Sc<sub>3</sub>RhNi<sub>2</sub>SiGe<sub>2</sub> in No. 38 / DFT (PBEsol) / formation energy -0.94 eV per atom
Y<sub>4</sub>Ni<sub>3</sub>PdSi<sub>2</sub> in No. 8 / MS-B86bl (remark: doubtful: it includes the strain energy of another functional's geometry) / formation energy -0.69 eV per atom
NiSiSe in No. 29 / DFT-LDA (remark: doubtful: it includes the strain energy of another functional's geometry) / formation energy -0.36 eV per atom
CaY2O4 in Fd-3m / DFT (r2SCAN) / formation energy -3.69 eV per atom
SrFe<sub>2</sub>NAs in No. 63 / DFT (PBEsol) / formation energy -0.60 eV per atom
LuLi<sub>3</sub>Ag<sub>2</sub> in No. 12 / DFT (r2SCAN) / formation energy -0.07 eV per atom
Ba<sub>6</sub>Se<sub>5</sub> in No. 12 / DFT (PBEsol) / formation energy -1.83 eV per atom
La<sub>2</sub>Mn<sub>2</sub>CGe<sub>2</sub> in No. 12 / SOGGA (remark: doubtful: it includes the strain energy of another functional's geometry) / formation energy -0.54 eV per atom
Cs<sub>2</sub>RbKCd<sub>4</sub>Sb<sub>2</sub>As<sub>2</sub> in No. 1 / DFT-LDA (remark: doubtful: it includes the strain energy of another functional's geometry) / formation energy -0.40 eV per atom
GeHfO<sub>3</sub> in No. 160 / DFT (r2SCAN) / formation energy -2.65 eV per atom
ZrTiSe2Te2 in Pm, sheet, 1 layer / PET-OMAD-S (machine-learned potential) (remark: doubtful: it includes the strain energy of another functional's geometry) / formation energy -0.98 eV per atom
Pb<sub>3</sub>P<sub>2</sub>Se<sub>6</sub> in No. 147 / DFT (r2SCAN) / formation energy -0.38 eV per atom
AlB<sub>3</sub>PSbAs<sub>2</sub> in No. 8 / optPBE-vdW (remark: doubtful: it includes the strain energy of another functional's geometry) / formation energy 0.13 eV per atom
Hf2TaSe6 in R-3 / rev-vdW-DF2 / formation energy -1.14 eV per atom
Nb5Ru3 in Cmmm / MS-PBEl (remark: doubtful: it includes the strain energy of another functional's geometry) / formation energy -0.28 eV per atom
1T''-VTe2 in C2/m / rMS-RPBEl (remark: doubtful: it includes the strain energy of another functional's geometry) / formation energy -0.34 eV per atom
Ag<sub>5</sub>Au<sub>3</sub>CuSn<sub>2</sub> in No. 8 / DFT (r2SCAN) / formation energy 0.03 eV per atom
NaAlPo2 in I4/mcm / PET-MAD-S 1.6+D3(BJ) (machine-learned potential) / formation energy -0.58 eV per atom
La<sub>3</sub>GeS<sub>2</sub> in No. 164 / DFT-LDA (remark: doubtful: it includes the strain energy of another functional's geometry) / formation energy -1.78 eV per atom
La2AgAu in Pmn21 / rMS-RPBEl (remark: doubtful: it includes the strain energy of another functional's geometry) / formation energy -0.59 eV per atom
YMn2Ga4 in I4/mmm / DFT (PBEsol) / formation energy -0.33 eV per atom
SnGe in No. 51 / rSCAN (remark: doubtful: it includes the strain energy of another functional's geometry) / formation energy 0.07 eV per atom
Ti<sub>3</sub>VB<sub>4</sub> in No. 8 / DFT (r2SCAN) / formation energy -0.88 eV per atom
Y<sub>4</sub>Sc<sub>3</sub> in No. 139 / DFT-LDA (remark: doubtful: it includes the strain energy of another functional's geometry) / formation energy 0.05 eV per atom